Computed values

r²SCAN run on NaHgF3 in P42/mmc finished: average volume per atom = 20.4 Å3/atom
HSE run on LiBaF3 in Pm-3m finished: average volume per atom = 12.8 Å3/atom
HSE run on BaAg2O4 in I41/a finished: average volume per atom = 15.0 Å3/atom
r²SCAN run on Tl2Sb2TeSe3 in Cm finished: average volume per atom = 30.2 Å3/atom